Ho4Te3S4 in C2/m / r2SCAN+rVV10 / compression modulus 59 GPa